DFT results

formula; case; theory; principal ¹⁷O hyperfine value (smallest in size) [MHz]; principal ¹⁷O hyperfine value (middle in size) [MHz]; principal ¹⁷O hyperfine value (largest in size) [MHz]; core-polarization part of the isotropic ¹⁷O hyperfine coupling [MHz]
zinc oxide (ZnO); Zn vacancy, charge 0, spin 1, about Cs symmetry, nucleus: O with 3 Zn at 1.89 to 1.90 Å, 3.52 Å from the atom with the most spin; HSE06; 0.50; -0.72; -7.79; 2.61